Simulation summary

Q: What does r²SCAN+rVV10 give for monoclinic Sb1 Se4 U1 (space group C2/m)?
A: The barrier to sliding is 1.45 meV/Å² and the barrier to sliding, at the harder gap if there are two is 1.45 meV/Å².

Q: What does rev-vdW-DF2 give for rhombohedral Ir1 Sr2 Zn1 (space group R3m)?
A: The barrier to sliding is 1.00 meV/Å² and the barrier to sliding, at the harder gap if there are two is 1.00 meV/Å².

Task: estimate the r²SCAN+rVV10 result for CdI2-type VI$_{2}$ (space group P$\bar{3}$m1).
Answer: barrier to sliding 1.09 meV/Å² and barrier to sliding, at the harder gap if there are two 1.09 meV/Å²

Task: estimate the r²SCAN+rVV10 result for rhombohedral Bi2 In1 Te4 (space group R$\bar{3}$m).
Answer: barrier to sliding 2.50 meV/Å² and barrier to sliding, at the harder gap if there are two 2.50 meV/Å²